DFT results

the RhIr8(1 0 0) surface [I4/mmm, no. 139] (film 8.1 angstroms in thickness) was studied in HSE06 hybrid DFT, where its vacuum work function equals 4.69 eV.